Calculated properties

We ran HSEsol on tungsten at the molybdenum position (4-fold site) in MoRuCoSi3 (space group R3m) (1 out of 6) and found that its DOS near E_F (about ±0.4 eV) is 0.249 states/eV per atom.
When tellurium at the sulfur position in Ag2CuSbS4 (space group I-42m) (1 out of 16) is calculated with optB86b-vdW, the DOS near E_F (about ±0.4 eV) is 0.224 states/eV per atom.